First-principles data

| Crystal | Symmetry | System | Method | Average volume per atom [A^3/atom] |
|---|---|---|---|---|
| SnCdTe₂ | R3̄m, rhombohedral | at a pressure of 3 GPa | DFT-PBEsol | 27 |